First-principles data

(001)-oriented monoclinic HfO2 after surface hydroxylation (7.6 × 10¹⁴ OH/cm² in bridging sites), Cl atom (in Cl5Si2; bonded to Si, and to Hf of the surface) of the adsorbed product of the step O-H* + Si2Cl6 → O-Si(SiCl3)Cl2* + HCl (SiCl3 = trichlorosilyl), 0.95 nm⁻² coverage
functional: PBEsol ΔSCF on r2SCAN+rVV10 geometries
remark: not checked against measurements; the product may have lower forms
chemical shift ΔEb of the chlorine 2p3/2 binding energy relative to chlorine bonded to silicon in Si2Cl6 vapour: -1.82 eV